r2SCAN gives PdTe2 (space group P-3m1, No. 164) (-2% [11-20] uniaxial strain) a lowest Γ-point phonon frequency excluding acoustic modes (imaginary reported as negative) of 77.03 cm⁻¹. HSE06 gives CaAg2GeS4 (space group I222, No. 23) (uniaxial [100] strain of +1.5%, laterally clamped) a theoretical VBM–CBM gap of 1.3 eV. rVV10 gives Sn2S2SeTe (space group P3m1, No. 156) a lowest Γ-point phonon frequency excluding acoustic modes (imaginary reported as negative) of 24.75 cm⁻¹. PBEsol predicts that MgPb3S4 (space group C2/m) has a volume per atom of 24 A^3/atom. r2SCAN+D3(BJ) gives Ti3C2As (space group P63/mmc, No. 194) an E_form of -1.1 eV atom⁻¹. HSE06 gives SrPdZnAl2 (space group I4mm, No. 107) an E_form of -0.5 eV atom⁻¹. r2SCAN-L gives MgAu2ZnAl (space group P3m1) a D(E) averaged from about 0.2 eV below to about 0.2 eV above EF of 0.246 states/eV per atom. HISS predicts that Ir5Ni (space group P4/mmm, No. 123) has a D(E) averaged from about 0.2 eV below to about 0.2 eV above EF of 0.592 states/eV per atom. rev-vdW-DF2 gives Sc3Y2GaN6 (space group P-6m2, No. 187) an E_form of -1.6 eV atom⁻¹. PBEsol predicts that Fe2AsPTe2 (space group P-1, No. 2) has a volume per atom of 17 A^3/atom. SevenNet-l3i5 (machine-learned potential) gives LaGd2Pb9 (space group P-3m1, No. 164) an E_form of -0.4 eV atom⁻¹. HSE06 gives ordered Sn0.125Si0.875 (space group I-42m, No. 121) (under biaxial strain of -3% in the (001) plane) a theoretical lowest direct band-gap energy E_dir of 1.269 eV.